Formula & Space group & System & Theory & Result & lab value \\
\hline
Ag4Cl3Br & P4/mmm & - & DFT-PBEsol & cell length a 3.375 Å; unit cell dimension c 13.46 Å; theoretical density 6.693 g/cm³; ⟨dNN⟩ 2.909 Å & - \\
RhCo & P3m1 & (0001) biaxial strain, ε = +2.4% & DFT-PBEsol & cell length a 2.665 Å; unit cell dimension c 8.145 Å; theoretical density 10.72 g/cm³; ⟨dNN⟩ 2.483 Å; shortest Co–neighbor distance in the first coordination shell 2.409 Å; distance from Co to its farthest first-shell neighbor 2.665 Å & - \\
HfTiN2 & P4/mmm & (001) biaxial strain, ε = +2% & DFT-PBEsol & cell length a 3.158 Å; unit cell dimension c 4.324 Å; theoretical density 9.797 g/cm³; ⟨dNN⟩ 2.162 Å; shortest Hf–neighbor distance in the first coordination shell 2.162 Å; distance from Hf to its farthest first-shell neighbor 2.233 Å & - \\
L10 NiFe & - & - & DFT-PBEsol & cell length a 2.468 Å; unit cell dimension c 3.535 Å; theoretical density 8.837 g/cm³; ⟨dNN⟩ 2.468 Å & a = 2.533, c = 3.582 Å (tetrataenite, X-ray diffraction); NiFe (tetrataenite, P4/mmm): density = 8.275 g/cm³ (calculated from cell) \\